Simulation summary

single Ti atom on freestanding monolayer 1H-WS2 with one W and three adjacent S atoms removed from the upper face (at the transition state for passing through) was studied in r²SCAN+rVV10, where its deformation energy of the sheet equals 1.73 eV. A gain peak (mostly the Si-H stretch of SiH3 bonded to O) in the infrared difference spectrum (after less before, reacting groups only, field normal to the surface, 20 cm-1 line width) of the step Hf-O-H* + SiH3(NiPr2) → Hf-O-SiH3* + HNiPr2 (earlier: HfCl4 binds at O-H and loses Cl as HCl, then H2O replaces the grafted group's Cl with OH, releasing HCl (three times)) on α-cristobalite SiO2(101) surface with 4.9 single silanol groups per nm² (1.6 nm² cell) was studied in r²SCAN+rVV10 (remark: such values missed their lab check in r2SCAN+rVV10; the product may have lower forms), where its band position (harmonic approximation) equals 2218 cm^-1. A Zn atom (bonded to 4 O; 3.40 Å from the defect) at interstitial H (charge -1; as a hydroxyl; nearest metals Zn at 2.4 Å, In at 2.5 Å, Zn at 2.6 Å, In at 2.6 Å and Zn at 2.8 Å) in amorphous indium zinc oxide with an atomic In:Zn ratio of 1:3 was studied in LAK on r²SCAN geometries (remark: such values missed their lab check; a learned potential made the glass; metals trap two of the electrons, and in HSE06 such forms are almost never as stable as charge +1; includes a lasting rearrangement of the glass), where its ⁶⁷Zn quadrupole coupling constant (C_Q) equals -15.5 MHz. The reaction MoCp2H2 → MoH(C5H5)2* + H* (MoCp2H2 = bis(cyclopentadienyl)dihydridomolybdenum) on amorphous MoO3 with 4.1 OH per nm² (a model of molybdenum's native oxide) (1.46 nm² cell, gas at 10 Pa) was studied in transition-state theory on r²SCAN+rVV10 (remark: this method missed its lab check on sticking probabilities; one patch of a glass that a learned potential made; the path was followed in a higher electronic state; the product can fall back, so it assumes a further step that takes 1 s; with estimated vibrations), where its log10 of the net turnover frequency in s⁻¹ at 150 °C, neglecting competing reactions equals -13.1, its log10 of the net turnover frequency in s⁻¹ at 250 °C, neglecting competing reactions equals -10.5, its log10 of the net turnover frequency in s⁻¹ at 350 °C, neglecting competing reactions equals -8.7 and its log10 of the net turnover frequency in s⁻¹ at 450 °C, neglecting competing reactions equals -8.6. Within r²SCAN with a full core hole, an O atom (neighbours In at 2.08 Å (which has 5 O), In at 2.12 Å (5 O), In at 2.33 Å (6 O), In at 2.34 Å (6 O)) in amorphous InGaZnO4 of low density (5.53 g/cm³) (defect-free, quenched sample 1, 1 eV broadening, energy scale calibrated to ZnO's measured peak) (remark: such values missed their lab check; a learned potential made the glass) is found to have an E_onset (O K-edge, σ = 0.25 Mb) of 531.42 eV, an absorption-weighted mean photon energy ⟨E⟩ at the O K edge from 528 to 548 eV of 538.44 eV, an energy of the 1st of 2 peaks in the oxygen K-edge X-ray absorption spectrum of 533.0 eV and an energy of the 2nd of 2 maxima in the oxygen K-edge X-ray absorption spectrum of 538.2 eV. Within LDA on r²SCAN+rVV10 geometries, a shorted metal-ferroelectric-metal structure of Pca2_1 HfO2(111) with Mo-terminated MoN(0001) as top and bottom electrodes (6 cation planes thick, NiAs-type MoN strained to fit the film, abrupt single-domain model, polarization counted from cubic fluorite) (remark: the same calculation in r2SCAN+rVV10 missed its lab check; the electrode is strained by up to 5.9%; includes any change in the interface's bonding) is found to have a change in the interfacial barrier EC − EF on ferroelectric switching (P away from minus toward the electrode) of 0.10 eV. Within CCSD(T) with measured sublimation enthalpies, the reaction Ni(Me-amd)2(g) → Ni(s) + HMe-amd(g) + CH3NC(CH3)NCH2(g) (HMe-amd: N,N'-dimethylacetamidine, Me-amd: N,N'-dimethylacetamidinate) is found to have a ΔrH(298 K) of 0.50 eV. the surface reaction between AlH3Cl* and WO2Cl* giving WHO2Cl* and AlH2Cl* on tungsten (110) was studied in optB88-vdW//rev-vdW-DF2 (remark: the same calculation in rev-vdW-DF2 missed its lab check), where its activation energy Ea (reference: reactants adsorbed separately) equals 0.48 eV. A strontium substitutional on boron (Sr_{B}) in hexagonal boron nitride (in the growth that favours it most, with chemical potentials relative to the elements of -1.39 eV for Sr and -1.77 eV for B) was studied in r²SCAN+rVV10 with HSE06 band edges (remark: not converged with the cell's size; not checked against measurements), where its E_f(q = +1, EF = E_VBM) equals 4.36 eV, its E_f(q = 0, EF = E_VBM) equals 5.91 eV, its E_f(q = -1, EF = E_VBM) equals 8.34 eV, its E_f(q = -2, EF = E_VBM) equals 14.25 eV and its midgap formation energy equals 5.58 eV. the dissociative attachment of a free electron to SnCl4 (gas phase, products SnCl3⁻ and Cl) was studied in ωB97M-V//ωB97X-D3(BJ) (remark: not checked against measurements), where its thermodynamic energy threshold E_thr at 0 K equals -0.53 eV. Within harmonic transition-state theory on RPBE//rev-vdW-DF2, the reaction Ti(CH3)Cl3* + Al* → Ti(CH3)Cl2* + AlCl* on Al-terminated γ-TiAl(110) is found to have a common logarithm of the rate constant of the forward reaction in s⁻¹ per site, at 200 °C and unit coverages of 9.6, a common logarithm of the rate constant of the forward reaction in s⁻¹ per site, at 300 °C and unit coverages of 10.1 and a common logarithm of the rate constant of the forward reaction in s⁻¹ per site, at 400 °C and unit coverages of 10.5. Within r2SCAN meta-GGA, an ordered alloy formed by replacing 1 out of every 16 Si atoms with Ti in elemental silicon (Si) (Fd-3m, no. 227) (neutral Si15Ti cell of symmetry F-43m, in shear on (111) along [11-2], other stresses relaxed) is found to have a shear component of the Cauchy stress at an imposed shear strain of 1.4% of 0.59 GPa, a shear component of the Cauchy stress at an imposed shear strain of 3.5% of 1.45 GPa, a shear component of the Cauchy stress at an imposed shear strain of 7% of 2.81 GPa, a shear component of the Cauchy stress at an imposed shear strain of 10.5% of 4.03 GPa, a shear component of the Cauchy stress at an imposed shear strain of 14% of 5.07 GPa and a shear component of the Cauchy stress at an imposed shear strain of 17.5% of 5.83 GPa. Within HSE06-D3(BJ)//r²SCAN+rVV10, the reaction Sn* + F* + Sn(acac)2(g) → Sn(acac)* + SnF(acac)(g) at a top Sn atom (originally bonded to 6 F) on SnF4 (001) surface (1.65 nm² cell) (remark: not checked against measurements) is found to have a ΔE_uptake of the ligand of -0.76 eV. the gas-phase reaction Ti(N(CH3)2)4 → Ti(N(CH3)2)3 + N(CH3)2 was studied in r²SCAN-D4//PBE0-D3(BJ) (remark: not checked against measurements), where its molar enthalpy of reaction at 298 K equals 323.8 kJ mol⁻¹. hexagonal Pt2Si3 (P63/mmc, no. 194) (r2SCAN structure) was studied in r²SCAN + Boltzmann transport with a constant mean free path (remark: this method missed its lab check), where its ordinary Hall coefficient for B ∥ a and ωcτ ≪ 1 at 295 K (RH < 0 for electrons) equals 2.39 ×10⁻¹⁰ m³/C, its low-field ordinary Hall coefficient RH at 295 K for B ∥ c equals 0.290 ×10⁻¹⁰ m³/C and its orientation-averaged normal Hall coefficient at 295 K (low field, negative for n-type conduction) equals 1.69 ×10⁻¹⁰ m³/C. A surface N atom (bonded to H and Si, and to C of the adsorbate; donating an H bond to N; 0.6 Å below the adsorbate-free surface's top heavy atom) beside reacted hexafluorobutadiene (split into C4F5 (on N) and F (on Si)) on amorphous Si3N4 bearing 4.3 NH2 groups and 4.3 NH groups per square nanometer (coverage 0.86 per nm²) was studied in r²SCAN+rVV10 (remark: one small patch, and a learned potential made the glass; the surface is metastable, as it has a lower form; other products may be lower), where its interatomic distance between bonded N and H atoms equals 1.02 Å, its interatomic distance between bonded N and Si atoms equals 1.76 Å, its d(N–C_ads) equals 1.34 Å and its H···N hydrogen-bond length (as donor) equals 2.25 Å.